Simulation summary

NbS4Sn [P2/m, No. 10], isolated sheet, 2L; PBE+D3(BJ); energy of cleavage 0.42 J m-2
CdH2O2 [P-3m1, No. 164], isolated sheet, 3L; rev-vdW-DF2; energy of cleavage 0.48 J m-2
Br3I5Mg4 [Cm, No. 8], isolated sheet, 2L; r2SCAN+D3(BJ); energy of cleavage 0.19 J m-2
TiSnSSe3 [Cm], sheet, 3 layers; optB86b-vdW; energy of cleavage 0.33 J m-2
MoSe3TeW [C2/m, No. 12], isolated sheet, 2L; PBE+D3(BJ); energy of cleavage 0.61 J m-2
MoSSe [Imm2], sheet, 1 layer; PBE+D3(BJ); energy of cleavage 0.54 J m-2
Ge2PBr [Pmn21], sheet, 2 layers; LDA; energy of cleavage 0.19 J m-2
PbSnO2 [Pmma], sheet, 1 layer; r2SCAN+rVV10; energy of cleavage 0.40 J m-2
CdClHgP [R3m, No. 160], isolated sheet, 2L; PBE+D3(BJ); energy of cleavage 0.26 J m-2
Bi2SeTe2 [R-3m, No. 166], isolated sheet, 1 monolayer; PET-MAD-S 1.6+D3(BJ) (machine-learned potential); energy of cleavage 0.34 J m-2
2H-cadmium iodide, isolated sheet, 1 monolayer; PBE+D3(BJ); energy of cleavage 0.22 J m-2
CaHBr (calcium hydride bromide) [P4/nmm, No. 129], isolated sheet, 2L; PET-OMAD-S+D3(BJ) (machine-learned potential); energy of cleavage 0.53 J m-2
BiSbTe3 [R3m, No. 160], isolated sheet, 2L; r2SCAN+D3(BJ); energy of cleavage 0.33 J m-2
alpha-SnSe [Pnma], sheet, 3 layers; rev-vdW-DF2; energy of cleavage 0.48 J m-2
1T-tin diselenide, isolated sheet, 2L; PBE+D3(BJ); energy of cleavage 0.37 J m-2
SnPtS4 [P2/m], sheet, 2 layers; PET-OMat-S+D3(BJ) (machine-learned potential); energy of cleavage 0.44 J m-2
BrPPt2 [R3m, No. 160], isolated sheet, 1 monolayer; PBE+D3(BJ); energy of cleavage 0.52 J m-2
SbBr3 (antimony tribromide) [R-3, No. 148], isolated sheet, 4L; PET-OMAD-S+D3(BJ) (machine-learned potential); energy of cleavage 0.30 J m-2
AlAs2Br2Nb [Pm, No. 6], isolated sheet, 1 monolayer; PBE+D3(BJ); energy of cleavage 0.36 J m-2
γ-InSe [R3m], sheet, 3 layers; PET-MAD-S 1.6+D3(BJ) (machine-learned potential); energy of cleavage 0.30 J m-2
Fe2P2S3Se3 [Cm, No. 8], isolated sheet, 2L; rVV10; energy of cleavage 0.37 J m-2
TiSn2S3Se3 [R3], sheet, 2 layers; SevenNet-0+D3(BJ) (machine-learned potential); energy of cleavage 0.39 J m-2
BiCdClO2 [P21/m, No. 11], isolated sheet, 2L; LDA; energy of cleavage 0.86 J m-2
MoSe4Ti [Pmma, No. 51], isolated sheet, 3L; PBE+D3(BJ); energy of cleavage 0.59 J m-2